First-principles data

## WAlB (Cmcm), (100) top surface, current along [001], single crystal with fully diffuse surfaces
r²SCAN + a Boltzmann size-effect model results
remark: not checked against measurements; its bulk resistivity comes from a calculation that missed its lab check
thin-film resistivity at 295 K (5 nm thick): 49.2 μΩ cm
thin-film resistivity at 295 K (10 nm thick): 36.9 μΩ cm
thin-film resistivity at 295 K (20 nm thick): 29.3 μΩ cm

## interstitial C at the asymmetric 52.2° grain boundary (3 -4 0)/(2 -11 10) (Σ75) in CsCl-type NiAl, site ranked 77 of 108 from the most stable by a learned potential, 0.81 solute atoms per nm²
r²SCAN + Landauer transport results
remark: this method missed its lab check on pure metals' clean boundaries; may depend on the cell's size; may not be converged
specific resistance added to the clean boundary's: 0.141 fΩ m²
specific resistance: 0.864 fΩ m²
mean electron reflection probability (incident from the (3 -4 0) grain): 46.8 %
mean electron reflection probability (incident from the (2 -11 10) grain): 47.3 %
Landauer conductance per area: 0.5453 ×10¹⁵ S/m²

## tetragonal (P42/nmc) HfO2 co-doped with 3.12 at.% Al and 3.12 at.% Nb (cation basis), stress-free, one quasi-random Hf30AlNbO64 cell
r²SCAN+rVV10 results
remark: this method missed its lab check; the tetragonal cell is distorted, and is tetragonal only on average; the cell is held, and may deform if free; functionals disagree widely
mean static permittivity (at fixed strain): 48.2
lowest principal static permittivity (at fixed strain): 17.4
middle principal static permittivity (at fixed strain): 60.4
highest principal static permittivity (at fixed strain): 66.7

## bare a-InGaZnO4, F atom (in ClF2; bonded to Cl) of reacted ClF3 (split into ClF2 (on In and O) and F (on Zn)), coverage 0.86 per nm²
r²SCAN on r²SCAN+rVV10 geometries results
remark: one small patch, and a learned potential made the glass; other products may be lower; less sure, as electrons probably drifted into a level that the hole pulls down
Bader charge of F (with the core hole, counting its charge): 0.10 e
adsorbate's gain of Bader electrons with the core hole (which overstates the charge transfer): 0.42

## the 180° domain wall on (010) in polar orthorhombic (Pca21) Hf0.500Zr0.500O2, with the tetragonal pattern reversed and the polar layers in register, which is locally Pbca, one random arrangement of 168 sites
PBEsol on r²SCAN+rVV10 geometries results
remark: not checked against measurements
wall energy: -21 mJ/m²
mean barrier for the wall to move one step, held flat (with oxygen staying in its cation tetrahedron): 529 mJ/m²

## SiH2SiH2(ads) on TiSi(210) (Si-term., b < c < a)
rev-vdW-DF2 results
net Bader charge on the adsorbate: -0.61 e
work function change on adsorption (one adsorbate per 0.97 nm²): -0.24 eV
highest harmonic wavenumber of the adsorbate: 2118 cm-1

## S-doped Σ13 (431)[-111] symmetric tilt GB in fcc Cu, substituting for Cu, 3.07 solute atoms per nm²
r²SCAN + Landauer transport results
remark: this method missed its lab check on pure metals' clean boundaries; may not be converged
specific resistance added to the clean boundary's: 0.432 fΩ m²
specific resistance: 0.573 fΩ m²
mean electron reflection probability: 39.8 %
Landauer conductance per area: 0.6948 ×10¹⁵ S/m²

## the gas-phase dissociative ionization e⁻ + La(OH)3 → La(OH)2 + OH⁺ + 2 e⁻
B2GP-PLYP-D3(BJ)//ωB97X-D3(BJ) results
remark: not checked against measurements
thermochemical threshold energy at 0 K: 18.08 eV

## Mg ad-cluster of 4 atoms on W(110), lowest form found, unreacted with the surface
r²SCAN+rVV10 results
remark: this method missed its lab check; the program warned about an electronic state
energy to detach one atom as an isolated adatom: 0.05 eV

## polar orthorhombic (Pca21) Hf0.5Zr0.5O2 with Lu on 6.25% of the cation sites and compensating vacancies on 1.56% of the O sites, (001) film at 0% biaxial strain, one quasi-random Hf15Zr15Lu2O63 cell, single domain, axis 1 the long one and 3 along the polarization as counted from fluorite
r²SCAN results
remark: not checked against measurements
piezoelectric constant e33: -1.18 C/m²
piezoelectric constant e31: -1.50 C/m²
piezoelectric constant e32: -1.48 C/m²
piezoelectric constant e15: -0.23 C/m²
piezoelectric constant e24: 0.65 C/m²

## a-Si3N4 surface bearing 4.3 NH2 groups and 4.3 NH groups per nm², hexafluoroacetylacetone (enol) adsorbed, 1.16 nm² cell
transition-state theory on r²SCAN+rVV10 results
remark: not checked against measurements; one patch of a glass that a learned potential made; the slab has a lower form
Arrhenius activation energy of molecular desorption (250 °C): 0.76 eV
log10 of the prefactor of molecular desorption in s⁻¹ (250 °C): 18.1
log10 of the rate constant of molecular desorption in s⁻¹ (150 °C): 9.0
log10 of the rate constant of molecular desorption in s⁻¹ (250 °C): 10.8
log10 of the rate constant of molecular desorption in s⁻¹ (350 °C): 11.9
log10 of the rate constant of molecular desorption in s⁻¹ (450 °C): 12.7

## sapphire (Al2O3), Ge substitutional on Al (Ge_Al), charge 0, spin 1/2, about C3 symmetry, nucleus: O with 3 Al at 1.84 to 1.96 Å and 1 Ge at 1.97 Å, 1.97 Å from the atom with the most spin, mean of 3 alike
HSE results
remark: this charge is never the stable one
net p spin on the atom (in its PAW sphere): 0.096 electrons

## bare rutile TiO2(110)
HSE06//r²SCAN+rVV10 results
remark: a thin slab's edges, which may be those of its other face
conduction band minimum relative to the vacuum level: -4.88 eV

## Mo (Im-3m, No. 229), in shear on (123) along [11-1], other stresses relaxed
r²SCAN results
strain normal to the plane (at 1.4% shear strain): 0.2 %
strain normal to the plane (at 3.5% shear strain): 0.5 %
strain normal to the plane (at 7% shear strain): 1.2 %
strain normal to the plane (at 10.5% shear strain): 2.1 %
strain normal to the plane (at 14% shear strain): 3.0 %
strain normal to the plane (at 17.5% shear strain): 4.0 %

## surface reaction CH3CH(ads) → CH3(ads) + CH(ads) on Mo/N-terminated β-Mo2N(001)
harmonic transition-state theory on RPBE//rev-vdW-DF2 results
log10 of the forward rate constant in s⁻¹ (200 °C): 6.8
log10 of the forward rate constant in s⁻¹ (300 °C): 7.9
log10 of the forward rate constant in s⁻¹ (400 °C): 8.8
log10 of the backward rate constant in s⁻¹ (300 °C, per site at unit coverages): 2.4

## gaseous ZnCp, name: (cyclopentadienyl)zinc
PBE0-D3(BJ)//ωB97X-D3(BJ) results
remark: not checked against measurements
vertical ionization energy: 7.90 eV
adiabatic ionization energy: 7.55 eV
vertical electron affinity: 1.13 eV
adiabatic electron affinity: 1.78 eV
anion vertical detachment energy: 2.61 eV

## NMe3 adsorbed on amorphous HfO2 with 6.7 OH per nm², coverage 0.84 per nm², intact
r²SCAN+rVV10 results
remark: one small patch, and a learned potential made the glass
net Bader charge on the adsorbate: 0.04 e
vacuum level shift on adsorption: -0.40 eV

## a (001) superlattice of perovskite SrTiO3 and BaZrO3, 3 and 1 cation planes in turn, stress-free, space group Pc, pseudocubic axes a ≤ b, single domain at 0 K and fixed strain
LDA results
remark: the same calculation in r2SCAN+rVV10 missed its lab check; the cell is polar, so this may be a frozen ferroelectric's response; omits the quantum motion that keeps real SrTiO3 non-polar
permittivity between fields of ±1 MV/cm (normal to the layers): 78.7
polarization induced by 1 MV/cm (normal to the layers, in the stiffer sense): 6.24 μC/cm²
energy density stored at 1 MV/cm (normal to the layers, in the stiffer sense): 3.02 J/cm³
polarization induced by 1 MV/cm (normal to the layers, in the softer sense): 7.51 μC/cm²
energy density stored at 1 MV/cm (normal to the layers, in the softer sense): 3.81 J/cm³

## single H trapped at an O vacancy in amorphous In–Ga–O with an In:Ga cation ratio of 1:2, mean over sites
HISS + transition-state theory with r²SCAN prefactors results
remark: a learned potential made the glass; not checked against measurements
log10 of the lowest-barrier hop's rate per second (charge +1, H moves among the metals, at 100 °C): -7.4
log10 of the lowest-barrier hop's rate per second (charge +1, H moves among the metals, at 250 °C): -1.5
log10 of the lowest-barrier hop's rate per second (charge +1, H moves among the metals, at 400 °C): 1.8

## clean Ru(0001) surface, reaction C5H9O2* → C4H9* + CO2 at a full inhibitor layer of pivalic acid (bound by tBuCOOH → C5H9O2* + ½ H2; 3.8 per nm²), 1.57 nm² cell
RPBE//r²SCAN+rVV10 results
remark: r2SCAN+rVV10 missed its lab check on layers' densities and losses; other bonds change too
reaction energy (to the adsorbed products): 1.76 eV
reaction energy (to the separated products): 0.37 eV
desorption energy of the gaseous product: -1.39 eV

## amorphous indium gallium oxide with an atomic In:Ga ratio of 1:1, O atom (bonded to 3 In and 1 Ga at 1.86 to 2.32 Å), defect-free, quenched sample 1
LAK on r²SCAN geometries results
remark: such values missed their lab check; a learned potential made the glass
quadrupole coupling C_Q of ¹⁷O: -2.61 MHz

## t-ZrO2, Co interstitial defect (Co_i), with the pure elements as reservoirs
rev-vdW-DF2 with HSE06 band edges results
remark: a lower state may be missing; not checked against measurements
formation energy with Fermi level in mid gap: 2.73 eV
most stable charge with Fermi level in mid gap: 1 e

## gas-phase reaction SnMe3(dmae) → SnMe3 + dmae, dmae: 2-dimethylaminoethoxo
a collision-limit estimate on PBE0-D3(BJ) results
remark: not checked against measurements
log10 of an upper bound on the high-pressure rate constant in s⁻¹ (200 °C): -15.5
log10 of an upper bound on the high-pressure rate constant in s⁻¹ (300 °C): -9.3
log10 of an upper bound on the high-pressure rate constant in s⁻¹ (400 °C): -4.9

## C1 Ti1 (Fm-3m, No. 225), neutral C vacancy defect (Vac_C), rich limits set by the pure elements or spontaneous vacancies, ignoring other compounds
PBEsol on r²SCAN geometries results
remark: not checked against measurements
formation energy (Ti-rich): 0.00 eV
formation energy (C-rich): 0.67 eV

## S replacing Si at the (112)[1-10] STGB in C11b WSi2, one solute atom per 0.82 nm²
GGA-PBEsol results
remark: not checked against measurements; the solute relaxes over 1 Å off that site
segregation energy from a substitutional site in bulk WSi2 (negative if bound) (most stable site): -1.92 eV

## splitting of chemisorbed AlFI3 into adsorbed AlI3 and a fluorine adatom on Al-terminated Al3Ti(110)
rev-vdW-DF2 results
remark: this method missed its lab check; the path may rise further; only an estimate, as no saddle converged; further bonds break past the saddle
activation barrier from the adsorbed reactant: 0.83 eV

## free-standing Hf0.5Zr0.5O2 slab (parent phase: tetragonal P42/nmc, orientation: (112), cation layers: 8), indexed on a 3.6 × 3.6 × 5.2 Å cell, Hf and Zr in alternate planes, with 3 NH3 taken up on each face per 37 Å² cell
PBEsol on r²SCAN+rVV10 geometries results
remark: not checked against measurements; it may have no barrier to the lower form; rough, as the bare film leaves this phase; only metastable
energy change from the bare film (per NH3 taken up, negative if favorable): -0.808 eV

## Ga1 N1 (P63mc, No. 186), single Ga vacancy at a mixed ⟨c+a⟩ TD, Burgers vector 1/3⟨11-23⟩, line along [0001], glide plane (1-100), lowest core structure found, one defect per 10.4 Å of line
r²SCAN results
remark: this method missed its lab check in Si; the core shifts or is rebuilt, so it depends on the defects' spacing; may not be converged with the cell's size; a neighbour fills the vacancy at the core or in the bulk
binding energy to the dislocation (positive if they attract, Fermi level at mid-gap, charge +1 at the core and -1 in the bulk): 5.09 eV
binding energy to the dislocation (positive if they attract, charge +1): 6.40 eV
binding energy to the dislocation (positive if they attract, charge 0): 5.16 eV
binding energy to the dislocation (positive if they attract, charge -1): 5.11 eV
binding energy to the dislocation (positive if they attract, charge -2): 4.16 eV
binding energy to the dislocation (positive if they attract, charge -3): 3.68 eV

## the gas-phase dissociative ionization e⁻ + CFClBrI → CFClBr⁺ + I + 2 e⁻
ωB97M-V//ωB97X-D3(BJ) results
thermochemical threshold energy at 0 K: 9.82 eV

## dissociative ionization of gaseous BiF4 into BiF3 + F⁺ + 2 e⁻ by electron impact
r²SCAN-D4//ωB97X-D3(BJ) results
remark: not checked against measurements
thermochemical threshold energy at 0 K: 18.79 eV

## intermediate of the gas-phase oxidative addition Ru(PhEt) + H2 → RuH2(PhEt), triplet, with both the old and the new bonds; PhEt: ethylbenzene
ωB97X-D3(BJ) (ωB97X-V for some structures) results
entropy at 298 K and 1 bar relative to the separated reactants: -104.0 J/(mol K)

## sodium–lanthanum neutral-atom pair in isolation, lowest electronic state found, spin-unrestricted
scalar-relativistic r²SCAN results
expectation value of S² (0.2 Å apart): 2.00
expectation value of S² (0.25 Å apart): 2.00
expectation value of S² (0.3 Å apart): 2.01
expectation value of S² (0.35 Å apart): 2.01
expectation value of S² (0.4 Å apart): 2.01
expectation value of S² (0.45 Å apart): 2.01